initially bare (10-10)-oriented GaN after a surface uptake of 6.1 × 10¹⁴ HF/cm², reaction HF(g) → HF(surface, split or whole), cell area 0.99 nm² by RPBE//r2SCAN+rVV10 (remark: not checked against measurements) -> mean reaction energy (from zero up to this coverage) -2.25 eV, mean reaction energy (from 4.1 per nm² up to this coverage) -2.03 eV